Relaxed structures from a DFT study of Be on B's site next to Si on B's site in BN (F-43m)

They can include metastable forms and reference structures, such as a clean host or a free molecule. Learned potentials proposed many of the starting structures, and made any amorphous part.

A periodic cell (B126BeN128Si), relaxed in HSE06:
256
Lattice="-7.1926 7.1926 7.1926 7.1926 -7.1926 7.1926 7.1926 7.1926 -7.1926" pbc="T T T"
N 6.296 8.086 -6.29
B 5.398 7.186 -5.389
N 6.291 6.291 -4.494
N 4.494 8.087 -4.49
B 3.598 3.599 -3.596
B 5.397 5.395 -3.597
Be 8.949 5.402 -3.638
B 3.597 7.19 -3.593
B 7.187 7.196 -3.582
B 5.389 8.993 -3.591
B 3.593 10.789 -3.593
N 4.495 2.698 -2.699
N 9.862 4.36 -2.725
N 2.697 4.497 -2.698
N 6.292 4.497 -2.7
N 4.493 6.294 -2.696
N 2.696 8.092 -2.697
N 4.489 9.895 -2.696
B 3.598 1.801 -1.801
B 1.801 3.597 -1.801
B 5.397 3.601 -1.803
B 8.965 3.551 -1.799
B 3.597 5.396 -1.8
B 7.184 5.415 -1.8
B 1.799 7.192 -1.799
B 5.388 7.198 -1.795
B 3.593 8.994 -1.796
B 1.798 10.792 -1.796
N 2.698 2.702 -0.905
N 6.293 2.698 -0.902
N 9.889 2.676 -0.885
N 0.9 4.495 -0.9
N 4.494 4.498 -0.901
N 8.088 4.494 -0.897
N 2.696 6.293 -0.901
N 6.278 6.298 -0.885
N 4.489 8.095 -0.897
N 2.695 9.891 -0.899
B 3.599 0.005 -0.006
B 1.803 1.801 -0.005
B 5.395 1.803 -0.006
B 8.989 1.785 0.008
B 12.593 1.783 0.007
B 0.011 3.591 0.005
B 3.597 3.601 -0.006
B 7.188 3.595 -0.001
B 10.787 3.555 0.037
B 1.8 5.395 -0.001
B 5.388 5.398 0.002
B 8.951 5.392 0.032
B 0.005 7.195 0.002
B 3.593 7.192 -0.001
B 7.176 7.201 0.005
B 1.795 8.988 -0.005
B 5.388 8.995 0.001
B 0.005 14.378 0.004
N 2.7 0.914 0.883
N 6.298 0.903 0.892
N 9.89 0.892 0.905
N 0.902 2.697 0.899
N 4.497 2.707 0.89
N 8.091 2.696 0.9
N 11.691 2.68 0.916
N -0.883 4.493 0.916
N 2.696 4.497 0.897
N 6.291 4.497 0.9
N 9.888 4.492 0.904
N 0.9 6.293 0.899
N 4.49 6.293 0.902
N 8.074 6.296 0.915
N 2.695 8.086 0.894
N 6.286 8.096 0.904
N 0.894 9.874 0.882
N 4.492 9.891 0.899
B 3.594 -1.778 1.79
B 10.79 -1.8 1.799
B 1.812 0.003 1.793
B 5.399 0.008 1.782
B 8.992 -0.004 1.799
B 0.003 1.794 1.802
B 3.598 1.812 1.782
B 7.193 1.8 1.796
B 10.789 1.785 1.81
B -1.794 3.591 1.81
B 1.799 3.598 1.797
B 5.394 3.601 1.795
B 8.986 3.591 1.805
B 0.009 5.394 1.808
B 3.594 5.395 1.798
B 7.182 5.394 1.806
B -1.797 7.195 1.804
B 1.798 7.192 1.797
B 5.39 7.192 1.8
B -0.005 8.989 1.794
B 3.591 8.983 1.791
B 1.774 10.786 1.789
B -0.007 12.567 1.792
N 2.749 -0.844 2.646
N 0.837 11.631 2.635
N 8.093 -2.697 2.696
N 6.309 -0.897 2.68
N 9.889 -0.901 2.698
N 0.899 0.902 2.698
N 4.511 0.931 2.677
N 8.094 0.9 2.696
N -0.899 2.697 2.701
N 2.697 2.702 2.693
N 6.298 2.704 2.695
N 9.889 2.695 2.7
N -2.698 4.495 2.698
N 0.902 4.497 2.701
N 4.494 4.496 2.696
N 8.09 4.496 2.699
N -0.9 6.293 2.698
N 2.696 6.293 2.698
N 6.289 6.292 2.701
N 0.895 8.086 2.694
N 4.495 8.087 2.697
N -0.916 9.874 2.692
N 2.694 9.868 2.681
B 3.594 0.044 3.535
B 5.426 -1.801 3.557
B 8.993 -1.799 3.595
B 7.201 0.003 3.591
B 1.792 1.803 3.59
B 5.4 1.813 3.587
B 8.991 1.798 3.598
B -0.001 3.598 3.598
B 3.594 3.598 3.593
B 7.193 3.599 3.597
B -1.799 5.395 3.599
B 1.799 5.395 3.598
B 5.392 5.394 3.598
B 8.989 5.393 3.599
B -3.598 7.192 3.598
B -0.001 7.192 3.597
B 3.596 7.19 3.596
B 7.193 7.188 3.598
B -1.803 8.988 3.594
B 1.793 8.983 3.592
B 5.402 8.978 3.595
B 3.595 10.743 3.571
B -0.009 10.786 3.573
N 4.564 -0.828 4.423
N 6.298 -2.7 4.494
N 8.092 -0.9 4.493
N 0.848 -0.844 4.548
N -0.916 0.914 4.499
N 2.693 0.908 4.492
N 6.308 0.914 4.491
N 0.894 2.702 4.496
N 4.494 2.7 4.492
N 8.094 2.701 4.495
N -4.497 4.497 4.496
N -0.901 4.497 4.495
N 2.696 4.496 4.494
N 6.292 4.495 4.495
N -2.699 6.293 4.495
N 0.899 6.293 4.495
N 4.494 6.292 4.496
N -4.495 8.091 4.494
N -0.904 8.086 4.494
N 2.697 8.087 4.496
N 6.299 8.084 4.496
N 0.882 9.868 4.492
N 4.509 9.869 4.495
B 5.431 -3.638 5.393
Si 3.581 -1.807 5.38
B 7.2 -1.8 5.393
B 1.737 0.044 5.393
B 5.427 0.035 5.391
B -0.016 1.812 5.397
B 3.59 1.805 5.389
B 7.2 1.806 5.393
B -1.805 3.601 5.396
B 1.795 3.598 5.393
B 5.392 3.597 5.392
B -3.598 5.396 5.396
B 0 5.395 5.393
B 3.594 5.393 5.393
B 7.193 5.393 5.396
B -5.392 7.19 5.395
B -1.799 7.192 5.392
B 1.798 7.19 5.395
B 5.397 7.186 5.396
B -0.008 8.983 5.39
B 3.599 8.976 5.398
N 6.31 -4.513 6.297
N 6.297 -0.899 6.293
N 0.878 0.931 6.31
N 4.493 0.902 6.292
N 8.092 0.896 6.289
N -0.908 2.707 6.296
N 2.694 2.7 6.293
N 6.291 2.696 6.289
N -2.7 4.498 6.293
N 0.898 4.496 6.293
N 4.49 4.495 6.289
N 8.09 4.495 6.292
N -4.494 6.294 6.292
N -0.897 6.293 6.289
N 2.697 6.292 6.293
N 6.293 6.291 6.293
N -6.289 8.087 6.292
N -2.696 8.095 6.288
N 0.898 8.087 6.293
N 4.499 8.084 6.297
N 4.568 -2.763 6.367
N 2.625 -0.828 6.363
B 5.43 -1.8 7.229
B 3.593 0.035 7.226
B 1.789 1.813 7.199
B 5.395 1.803 7.193
B -3.602 3.601 7.195
B -0.004 3.601 7.193
B 3.594 3.597 7.19
B 7.188 3.594 7.189
B -5.396 5.395 7.196
B -1.796 5.398 7.187
B 1.799 5.394 7.19
B 5.39 5.39 7.188
B 0.001 7.192 7.188
B 3.597 7.186 7.196
N 4.495 -0.899 8.095
N 2.693 0.914 8.107
N 6.29 0.895 8.089
N 0.896 2.704 8.097
N 4.49 2.696 8.089
N -4.499 4.497 8.09
N -0.899 4.497 8.09
N 2.697 4.495 8.091
N 6.276 4.492 8.075
N -6.293 6.291 8.09
N -2.684 6.298 8.076
N 0.902 6.292 8.088
N 4.494 6.291 8.092
B 3.594 -1.8 8.998
B 1.792 0.003 9
B -0.002 1.8 8.992
B 3.594 1.806 8.999
B -1.8 3.595 8.987
B 1.799 3.599 8.992
B 5.39 3.594 8.986
B 0.008 5.394 8.98
N 2.695 -0.9 9.891
N 0.897 0.9 9.892
N 4.49 0.896 9.89
N -0.899 2.696 9.89
N 2.697 2.701 9.893
N -2.696 4.494 9.887
N 4.494 4.495 9.889
B 1.8 1.798 10.79
B 0.006 3.591 10.784
N 0.9 -0.901 11.688
N 0.901 2.695 11.687
B 0.011 1.785 12.588

A periodic cell (B126BeN128Si), relaxed in DD-r2SCAN (22.4% exact exchange):
256
Lattice="-7.1836 7.1836 7.1836 7.1836 -7.1836 7.1836 7.1836 7.1836 -7.1836" pbc="T T T"
N 6.288 8.076 -6.282
B 5.391 7.176 -5.382
N 6.283 6.283 -4.488
N 4.487 8.077 -4.484
B 3.593 3.594 -3.591
B 5.39 5.388 -3.592
Be 8.937 5.395 -3.633
B 3.592 7.181 -3.588
B 7.177 7.187 -3.577
B 5.381 8.982 -3.586
B 3.588 10.776 -3.587
N 4.489 2.695 -2.695
N 9.852 4.358 -2.718
N 2.693 4.491 -2.694
N 6.283 4.492 -2.696
N 4.487 6.287 -2.692
N 2.692 8.081 -2.693
N 6.268 8.097 -2.69
N 4.483 9.882 -2.693
B 3.593 1.799 -1.799
B 8.954 3.547 -1.797
B 1.799 3.592 -1.798
B 5.39 3.597 -1.801
B 3.592 5.389 -1.797
B 7.175 5.408 -1.797
B 1.796 7.183 -1.796
B 5.381 7.189 -1.793
B 3.588 8.982 -1.793
B 1.795 10.778 -1.793
N 2.694 2.698 -0.903
N 6.285 2.695 -0.901
N 9.877 2.673 -0.883
N 0.898 4.489 -0.898
N 4.488 4.493 -0.9
N 8.078 4.489 -0.896
N 2.692 6.285 -0.899
N 6.269 6.29 -0.884
N 4.483 8.085 -0.895
N 2.691 9.878 -0.898
B 3.594 0.005 -0.005
B 1.8 1.798 -0.005
B 5.388 1.8 -0.006
B 8.977 1.783 0.008
B 12.577 1.781 0.007
B 0.011 3.586 0.005
B 3.592 3.597 -0.006
B 7.178 3.591 0
B 10.773 3.55 0.038
B 1.797 5.388 0
B 5.381 5.392 0.003
B 8.939 5.385 0.033
B 0.005 7.186 0.002
B 3.588 7.183 0
B 7.166 7.192 0.006
B 1.792 8.976 -0.004
B 5.38 8.984 0.002
B 3.585 10.78 0.003
B 0.004 14.36 0.004
N 2.696 0.913 0.882
N 6.29 0.902 0.892
N 9.877 0.89 0.904
N 0.9 2.694 0.898
N 4.491 2.703 0.89
N 8.081 2.692 0.9
N 11.676 2.676 0.915
N -0.883 4.488 0.915
N 2.693 4.491 0.897
N 6.283 4.491 0.899
N 9.875 4.486 0.903
N 0.898 6.285 0.899
N 4.484 6.286 0.901
N 8.064 6.288 0.914
N 2.691 8.076 0.894
N 6.278 8.086 0.904
N 0.892 9.862 0.882
N 4.486 9.878 0.898
N 2.69 11.675 0.897
N 0.898 13.467 0.896
B 3.589 -1.775 1.789
B 10.776 -1.798 1.797
B 1.81 0.003 1.791
B 5.392 0.008 1.78
B 8.981 -0.005 1.797
B 0.003 1.791 1.8
B 3.594 1.81 1.78
B 7.184 1.797 1.794
B 10.775 1.783 1.808
B -1.792 3.586 1.808
B 1.797 3.593 1.796
B 5.387 3.596 1.793
B 8.974 3.586 1.803
B 0.009 5.388 1.806
B 3.589 5.389 1.797
B 7.172 5.387 1.804
B -1.795 7.186 1.802
B 1.795 7.183 1.796
B 5.382 7.183 1.798
B -0.005 8.977 1.792
B 3.586 8.972 1.789
B 1.771 10.772 1.788
B -0.007 12.55 1.79
N 2.745 -0.843 2.643
N 0.835 11.617 2.633
N 8.082 -2.694 2.693
N 6.3 -0.896 2.678
N 9.876 -0.9 2.695
N 0.897 0.901 2.695
N 4.504 0.929 2.675
N 8.083 0.898 2.693
N -0.899 2.694 2.698
N 2.693 2.699 2.69
N 6.289 2.701 2.692
N 9.876 2.692 2.697
N -2.695 4.489 2.696
N 0.9 4.491 2.698
N 4.488 4.491 2.694
N 8.08 4.49 2.696
N -0.899 6.285 2.695
N 2.692 6.285 2.695
N 6.281 6.284 2.698
N 0.894 8.076 2.691
N 4.489 8.077 2.694
N -0.916 9.862 2.689
N 2.69 9.856 2.678
B 3.589 0.043 3.531
B 5.419 -1.799 3.553
B 8.981 -1.797 3.591
B 7.191 0.003 3.587
B 1.789 1.801 3.586
B 5.392 1.81 3.583
B 8.979 1.796 3.594
B -0.002 3.593 3.594
B 3.589 3.594 3.589
B 7.184 3.594 3.593
B -1.797 5.388 3.595
B 1.796 5.388 3.593
B 5.384 5.387 3.594
B 8.977 5.386 3.595
B -3.594 7.183 3.594
B -0.002 7.183 3.593
B 3.591 7.181 3.592
B 7.184 7.179 3.594
B -1.801 8.977 3.589
B 1.79 8.971 3.588
B 5.394 8.966 3.591
B 3.589 10.731 3.568
B -0.009 10.773 3.568
N 4.556 -0.83 4.42
N 6.29 -2.697 4.489
N 8.081 -0.899 4.488
N 0.846 -0.843 4.542
N 2.689 0.907 4.486
N 6.299 0.912 4.486
N 0.893 2.699 4.49
N 4.488 2.696 4.487
N 8.084 2.697 4.49
N -4.492 4.491 4.49
N -0.901 4.491 4.49
N 2.692 4.49 4.489
N 6.284 4.489 4.49
N -2.696 6.285 4.489
N 0.898 6.285 4.49
N 4.488 6.284 4.491
N 8.082 6.283 4.49
N -4.49 8.081 4.489
N -0.904 8.076 4.489
N 2.694 8.077 4.491
N 6.29 8.074 4.49
N 0.881 9.856 4.487
N 4.504 9.856 4.49
B 5.424 -3.633 5.387
Si 3.577 -1.805 5.374
B 7.19 -1.798 5.387
B 1.734 0.043 5.386
B 5.42 0.035 5.385
B -0.017 1.81 5.391
B 3.585 1.802 5.382
B 7.19 1.803 5.386
B -1.803 3.597 5.39
B 1.792 3.594 5.386
B 5.384 3.593 5.386
B -3.594 5.389 5.39
B -0.001 5.389 5.387
B 3.589 5.386 5.387
B 7.183 5.386 5.39
B -5.386 7.181 5.389
B -1.797 7.183 5.385
B 1.795 7.181 5.388
B 5.39 7.177 5.39
B -0.008 8.972 5.384
B 3.595 8.965 5.392
N 6.302 -4.507 6.289
N 6.288 -0.898 6.286
N 0.877 0.929 6.302
N 4.487 0.901 6.285
N 8.081 0.895 6.282
N -0.908 2.703 6.288
N 2.69 2.696 6.286
N 6.282 2.692 6.281
N -2.697 4.493 6.285
N 0.896 4.491 6.285
N 4.484 4.489 6.281
N 8.079 4.489 6.285
N -4.489 6.287 6.284
N -0.896 6.286 6.282
N 2.694 6.284 6.286
N 6.285 6.283 6.285
N -6.281 8.077 6.285
N -2.693 8.085 6.281
N 0.897 8.077 6.286
N 4.492 8.074 6.29
N 4.56 -2.758 6.358
N 2.623 -0.83 6.353
B 5.423 -1.798 7.221
B 3.588 0.035 7.217
B 1.786 1.81 7.19
B 5.388 1.801 7.185
B -0.004 3.596 7.184
B 3.589 3.593 7.182
B 7.178 3.589 7.18
B -5.39 5.388 7.187
B -1.795 5.392 7.178
B 1.797 5.387 7.182
B 5.383 5.383 7.18
B 0.001 7.183 7.18
B 3.592 7.177 7.188
N 4.489 -0.898 8.086
N 2.689 0.912 8.096
N 6.282 0.894 8.079
N 0.894 2.701 8.087
N 4.484 2.692 8.079
N -0.898 4.491 8.08
N 2.693 4.489 8.081
N 6.268 4.486 8.065
N -2.681 6.29 8.067
N 0.901 6.284 8.078
N 4.488 6.283 8.082
B 3.589 -1.798 8.988
B 1.79 0.003 8.989
B -0.003 1.797 8.981
B 3.589 1.803 8.988
B -1.798 3.591 8.976
B 1.796 3.594 8.981
B 5.383 3.59 8.975
B 0.007 5.387 8.97
N 2.691 -0.899 9.879
N 0.896 0.898 9.88
N 4.484 0.895 9.879
N -0.898 2.692 9.878
N 2.693 2.697 9.881
N -2.693 4.489 9.875
N 4.487 4.489 9.877
B 1.797 1.796 10.777
B 0.006 3.586 10.771
N 0.9 2.692 11.673
B 0.011 1.783 12.572

A periodic cell (B126BeN128Si), relaxed in r2SCAN:
256
Lattice="-7.2192 7.2192 7.2192 7.2192 -7.2192 7.2192 7.2192 7.2192 -7.2192" pbc="T T T"
N 6.319 8.116 -6.313
B 5.417 7.212 -5.408
N 6.314 6.315 -4.51
N 4.51 8.117 -4.506
Be 8.981 5.422 -3.651
B 3.611 3.612 -3.609
B 5.417 5.415 -3.61
B 3.609 7.216 -3.606
B 7.213 7.222 -3.594
B 5.408 9.026 -3.603
B 3.606 10.829 -3.605
N 4.511 2.708 -2.709
N 9.9 4.379 -2.732
N 2.706 4.513 -2.708
N 6.314 4.514 -2.71
N 4.509 6.318 -2.705
N 2.705 8.121 -2.706
N 6.299 8.137 -2.703
N 4.505 9.931 -2.706
B 3.611 1.808 -1.808
B 1.808 3.61 -1.807
B 5.417 3.615 -1.81
B 8.999 3.565 -1.806
B 3.61 5.416 -1.806
B 7.211 5.436 -1.807
B 1.805 7.218 -1.805
B 5.407 7.225 -1.801
B 3.605 9.027 -1.802
B 1.804 10.831 -1.802
N 2.707 2.712 -0.908
N 6.316 2.708 -0.905
N 9.926 2.685 -0.887
N 0.903 4.511 -0.903
N 4.51 4.515 -0.904
N 8.118 4.511 -0.9
N 2.705 6.316 -0.903
N 6.3 6.322 -0.888
N 4.505 8.125 -0.899
N 2.704 9.927 -0.902
B 3.612 0.005 -0.006
B 1.81 1.807 -0.005
B 5.415 1.809 -0.006
B 9.022 1.792 0.008
B 12.639 1.789 0.007
B 0.011 3.604 0.005
B 3.61 3.615 -0.006
B 7.214 3.609 -0.001
B 10.827 3.568 0.038
B 1.806 5.415 0
B 5.408 5.419 0.002
B 8.983 5.411 0.033
B 0.005 7.222 0.002
B 3.606 7.219 0
B 7.202 7.228 0.006
B 1.801 9.021 -0.004
B 5.407 9.029 0.002
B 3.603 10.834 0.004
B 0.005 14.431 0.004
N 2.71 0.918 0.886
N 6.321 0.907 0.896
N 9.926 0.894 0.909
N 0.905 2.707 0.903
N 4.513 2.716 0.894
N 8.121 2.705 0.904
N 11.733 2.69 0.92
N -0.887 4.51 0.919
N 2.706 4.514 0.901
N 6.314 4.513 0.904
N 9.924 4.508 0.908
N 0.903 6.316 0.903
N 4.506 6.317 0.906
N 8.104 6.319 0.918
N 2.705 8.116 0.898
N 6.309 8.126 0.908
N 0.896 9.911 0.886
N 4.508 9.927 0.903
N 2.703 11.734 0.901
N 0.903 13.534 0.901
B 3.606 -1.783 1.798
B 10.83 -1.807 1.806
B 1.819 0.003 1.8
B 5.419 0.008 1.789
B 9.025 -0.005 1.806
B 0.003 1.8 1.809
B 3.611 1.819 1.789
B 7.219 1.806 1.803
B 10.828 1.791 1.817
B -1.801 3.604 1.817
B 1.806 3.611 1.804
B 5.413 3.614 1.802
B 9.018 3.604 1.812
B 0.009 5.414 1.815
B 3.607 5.415 1.805
B 7.208 5.414 1.813
B -1.804 7.222 1.811
B 1.804 7.218 1.805
B 5.409 7.218 1.807
B -0.005 9.022 1.801
B 3.604 9.017 1.798
B 1.779 10.826 1.797
B -0.007 12.612 1.8
N 0.84 11.675 2.646
N 8.123 -2.707 2.707
N 6.331 -0.901 2.691
N 9.925 -0.905 2.709
N 2.758 -0.848 2.656
N 0.902 0.906 2.708
N 4.526 0.933 2.688
N 8.123 0.903 2.707
N -0.903 2.707 2.711
N 2.706 2.712 2.703
N 6.32 2.714 2.705
N 9.924 2.705 2.71
N -2.709 4.511 2.709
N 0.905 4.513 2.711
N 4.51 4.513 2.707
N 8.12 4.512 2.71
N -0.903 6.316 2.709
N 2.706 6.316 2.708
N 6.312 6.315 2.711
N 0.898 8.116 2.705
N 4.511 8.117 2.707
N -0.92 9.911 2.703
N 2.703 9.905 2.692
B 3.606 0.043 3.548
B 5.446 -1.808 3.57
B 9.026 -1.806 3.609
B 7.227 0.003 3.605
B 1.798 1.81 3.604
B 5.419 1.819 3.601
B 9.024 1.804 3.612
B -0.002 3.611 3.612
B 3.607 3.612 3.607
B 7.219 3.612 3.611
B -1.806 5.415 3.613
B 1.805 5.415 3.611
B 5.411 5.413 3.612
B 9.022 5.413 3.613
B -3.611 7.218 3.611
B -0.002 7.218 3.61
B 3.609 7.216 3.61
B 7.219 7.215 3.612
B -1.81 9.021 3.607
B 1.799 9.016 3.606
B 5.421 9.011 3.609
B -0.009 10.826 3.585
B 3.607 10.784 3.586
N 4.578 -0.834 4.442
N 6.321 -2.711 4.511
N 8.121 -0.904 4.511
N 2.702 0.912 4.508
N 6.33 0.917 4.509
N 0.897 2.712 4.513
N 4.51 2.71 4.509
N 8.123 2.71 4.513
N -4.514 4.513 4.513
N -0.905 4.514 4.512
N 2.705 4.512 4.511
N 6.315 4.511 4.512
N -2.71 6.316 4.512
N 0.902 6.316 4.512
N 4.511 6.315 4.513
N 8.122 6.314 4.512
N -4.512 8.121 4.511
N -0.908 8.116 4.511
N 2.707 8.117 4.513
N 6.322 8.114 4.513
N 0.886 9.905 4.51
N 4.526 9.905 4.513
N 0.85 -0.848 4.565
B 5.451 -3.652 5.414
Si 3.595 -1.814 5.401
B 7.226 -1.807 5.414
B 1.741 0.043 5.412
B 5.446 0.034 5.412
B -0.017 1.819 5.418
B 3.602 1.811 5.408
B 7.226 1.812 5.413
B -1.812 3.615 5.417
B 1.801 3.612 5.413
B 5.411 3.61 5.413
B -3.612 5.416 5.416
B -0.001 5.415 5.413
B 3.607 5.412 5.413
B 7.219 5.412 5.417
B -5.412 7.216 5.416
B -1.806 7.219 5.412
B 1.804 7.216 5.415
B 5.417 7.212 5.416
B -0.008 9.017 5.41
B 3.613 9.009 5.419
N 6.333 -4.53 6.32
N 6.32 -0.903 6.317
N 0.882 0.933 6.333
N 4.509 0.905 6.316
N 8.121 0.899 6.313
N -0.912 2.716 6.32
N 2.703 2.71 6.317
N 6.313 2.706 6.312
N -2.711 4.515 6.317
N 0.901 4.513 6.316
N 4.506 4.511 6.312
N 8.119 4.511 6.316
N -4.511 6.318 6.315
N -0.9 6.317 6.313
N 2.707 6.315 6.317
N 6.316 6.314 6.317
N -6.312 8.117 6.316
N -2.706 8.125 6.311
N 0.901 8.117 6.317
N 4.515 8.114 6.321
N 4.583 -2.772 6.389
N 2.636 -0.834 6.385
B 1.795 1.819 7.225
B 5.414 1.81 7.22
B -0.005 3.614 7.22
B 3.606 3.61 7.217
B 7.213 3.607 7.216
B -5.416 5.415 7.223
B -1.804 5.418 7.214
B 1.805 5.413 7.217
B 5.409 5.409 7.216
B 0.001 7.218 7.215
B 3.61 7.212 7.223
B 5.45 -1.807 7.256
B 3.605 0.034 7.252
N 4.511 -0.903 8.126
N 2.703 0.917 8.136
N 6.313 0.898 8.119
N 0.899 2.714 8.127
N 4.506 2.706 8.119
N -0.903 4.513 8.12
N 2.706 4.511 8.121
N 6.299 4.508 8.105
N -2.694 6.322 8.106
N 0.905 6.315 8.118
N 4.51 6.314 8.122
B 3.607 -1.807 9.032
B 1.799 0.003 9.033
B -0.003 1.806 9.026
B 3.607 1.812 9.032
B -1.807 3.609 9.02
B 1.805 3.612 9.025
B 5.41 3.607 9.02
B 0.007 5.414 9.014
N 2.704 -0.904 9.928
N 0.9 0.903 9.929
N 4.507 0.899 9.927
N -0.902 2.705 9.927
N 2.706 2.71 9.93
N -2.706 4.511 9.924
N 4.51 4.511 9.926
B 1.806 1.804 10.83
B 0.006 3.604 10.824
N 0.904 2.705 11.731
B 0.011 1.791 12.635
